Computed values

## Sn₄Pt₃ (C2/m)
HSE06 results
remark: doubtful: it includes the strain energy of another functional's geometry
energy of formation: -0.58 eV per atom

## TaLaGe (P4/nmm)
HSE06 results
remark: doubtful: it includes the strain energy of another functional's geometry
energy of formation: -0.62 eV per atom

## RuWTa₄ (P4/mmm)
r2SCAN results
energy of formation: -0.25 eV per atom

## CaMg3O8 (R-3)
r2SCAN results
energy of formation: -1.98 eV per atom

## Sb₃Se₂S (P1)
HSE06+D3(BJ) results
remark: doubtful: it includes the strain energy of another functional's geometry
energy of formation: -0.12 eV per atom

## La2Os4Ga3CuC2 (I4mm)
r2SCAN results
energy of formation: -0.32 eV per atom

## BiGa₄Sb₃S₈ (R3̄m)
PET-OMat-S (machine-learned potential) results
energy of formation: -0.26 eV per atom

## Ge₄RuP₄ (P1)
PBEsol results
energy of formation: -0.26 eV per atom

## AgCuS6 (C2/m)
r2SCAN+D4 results
energy of formation: -0.10 eV per atom

## SnAg₄Ca₂Ge₃ (Amm2)
r2SCAN results
energy of formation: -0.31 eV per atom

## Ti4Cu3Ag3 (Amm2)
HSE06 results
remark: not the ground state
energy of formation: 0.07 eV per atom

## RbCs₃Br₄F₄ (Amm2)
HSE06 results
energy of formation: -1.87 eV per atom

## GaNb₄Sb₂ (I4/mcm)
PBEsol results
energy of formation: -0.37 eV per atom

## ScRb₃F₆ (Fm3̄m)
MS0 results
energy of formation: -3.34 eV per atom

## In₂Tl₃I₅ (C2/m)
LDA results
remark: doubtful: it includes the strain energy of another functional's geometry
energy of formation: -0.75 eV per atom

## Pb₂SnNiSr (I4mm)
PBEsol results
energy of formation: -0.33 eV per atom

## PbLi₂GeSe₄ (I4̄2m)
revTPSS results
remark: doubtful: it includes the strain energy of another functional's geometry
energy of formation: -0.79 eV per atom

## Mo₂Hf₂C₃Si (P3m1)
r2SCAN results
energy of formation: -0.53 eV per atom

## ordered AlAs₀.₅Sb₀.₅ (Pmc2₁)
optB88-vdW results
energy of formation: -0.41 eV per atom

## ScY₂H₃I₆ (Cm)
HSE06+D3(BJ) results
energy of formation: -1.59 eV per atom

## Bi₄Ca₄O₈IBrCl₂ (Cm)
MACE-MPA-0 (machine-learned potential) results
energy of formation: -2.10 eV per atom

## RbClF (I4/mmm)
MS-PBEl results
remark: doubtful: it includes the strain energy of another functional's geometry
energy of formation: -1.76 eV per atom

## Ta₂Zr₄Si₅ (C2/m)
SCAN results
remark: doubtful: it includes the strain energy of another functional's geometry
energy of formation: -0.38 eV per atom

## AlGa₂In₂P₄Sb (Pm)
PBEsol results
energy of formation: -0.24 eV per atom

## V2W2BC3 (Cm)
r2SCAN results
energy of formation: 0.05 eV per atom

## In₆Y (P4/nbm)
HSE06 results
remark: doubtful: it includes the strain energy of another functional's geometry
energy of formation: -0.21 eV per atom

## Ag6AsPO8 (R3)
PBEsol results
energy of formation: -0.86 eV per atom

## IrNbMg₂ (F4̄3m)
r2SCAN results
energy of formation: -0.33 eV per atom

## MgCaNa₂Br₆ (R3)
r2SCAN results
energy of formation: -2.02 eV per atom

## Hg₂CdMg₂Te₅ (C222)
PET-MAD-S 1.6 (machine-learned potential) results
energy of formation: -0.63 eV per atom

## Ga₄InBP₆ (Cm)
MACE-MPA-0 (machine-learned potential) results
energy of formation: -0.22 eV per atom

## Ti8Mn2Co3Rh3 (I4/mmm)
MS0 results
remark: doubtful: it includes the strain energy of another functional's geometry
energy of formation: -0.67 eV per atom